Simulation summary

1. parallel-oriented WS$_{2}$ bilayer during a lateral shift of its top layer from AbA BcB to AbA CaC stacking, under 0.5 GPa of vertical compressive stress, atomic planes lettered upward, capitals mark anions: LDA (remark: not checked against measurements) lattice constant set equal to that of the freestanding monolayer 3.131 Å, change in electrostatic potential difference across the slab (vacuum above minus vacuum below) 180.0 mV, switchable 2D polarisation (half the magnitude of the change in vertical dipole per unit area) 0.797 pC/m, sliding energy barrier 21.31 meV per unit cell, sliding barrier per area ΔE/A 2.510 meV/Å², maximum lateral force per unit area during interlayer sliding 711 MPa
2. 3-layer MoS$_{2}$ slab with the stacking sequence AbA-CaC-AbA, site order: bottom to top, uppercase = anion: LDA (remark: not checked against measurements) lattice constant set equal to that of the freestanding monolayer 3.120 Å, electrostatic potential offset between vacuum plateaus (top minus bottom) 0.0 mV, 2D electric polarization along the upward surface normal 0.000 pC/m
3. 4L WSe$_{2}$ in the AbA/CaC/AcA/CbC configuration, site order: bottom to top, uppercase = anion: rev-vdW-DF2 (remark: not checked against measurements) lattice constant set equal to that of the freestanding monolayer 3.299 Å, areal binding energy per interlayer interface 22.65 meV/Å², electrostatic potential offset between vacuum plateaus (top minus bottom) 0.0 mV, 2D electric polarization along the upward surface normal 0.000 pC/m
4. a 5-layer stack of BN in Ab Bc Ab Ca Ac stacking, sites lettered from the bottom, anions in capitals: LDA (remark: not checked against measurements) lattice constant set equal to that of the freestanding monolayer 2.489 Å, electrostatic potential offset between vacuum plateaus (top minus bottom) -147.4 mV, 2D electric polarization along the upward surface normal -1.305 pC/m
5. α-In$_{2}$Se$_{3}$ bilayer with inward-facing fourfold-coordinated sides along the AcBbA BcCaB → AcBbA CaAbC sliding path, biaxial strain ε = -2%, site order: bottom to top, uppercase = anion: r²SCAN+rVV10 (remark: not checked against measurements; a layer's own planes slip at some shifts, so it may keep its form only by symmetry) cell parameter a (kept at the isolated-layer value, including the applied strain) 3.947 Å, change in electrostatic potential difference across the slab (vacuum above minus vacuum below) 11.9 mV, switchable 2D polarisation (half the magnitude of the change in vertical dipole per unit area) 0.053 pC/m, energy per unit area required to separate the layers 15.30 meV/Å², maximum lateral force per unit area during interlayer sliding 284 MPa